[RPBE ΔSCF on r²SCAN+rVV10 geometries] Mo(110) with one threefold-site O atom per two top-layer Mo atoms (2×1 periodicity), surface Mo atom (bonded to O and 10 Mo, and to Cl of the adsorbate; 1.1 Å below the adsorbate-free surface's top heavy atom; one of 2 alike) beside the adsorbed product of the step MoO2Cl2 → MoO2Cl* + Cl*, at a coverage of 0.89/nm² (remark: its lab check passed, but had no case like this; the product may have lower forms): core-level Mo 3d5/2 binding energy (from the Fermi level, calibrated to one measured line) = 228.04 eV, core-level Mo 3d5/2 binding-energy shift (relative to the substrate's own line) = 0.15 eV